Computed values

We ran hybrid DFT (HSE06) on an O vacancy with added S near the interface of amorphous Al2O3 on β-Ga2O3(-201) (1.1 Å into the a-Al2O3 from interface 1) (remark: one site in one model; a metastable level; this method missed its lab check) and found that its transition level above valence band of β-Ga2O3 (+1/0) is 1.62 eV.

When an O vacancy near the interface of amorphous SiO2 on β-Ga2O3(-201) (3.1 Å into the amorphous SiO2 from interface 2, at a site bonded to 2 Si) is calculated with HISS (remark: one site in one model; a metastable level in HSE06; includes a wider rearrangement of the stack; its rebonding leaves an atom further out short of a bond; not converged with the cell's size; the same calculation in HSE06 missed its lab check), the transition level above valence band of β-Ga2O3 (+2/+1) is 5.09 eV.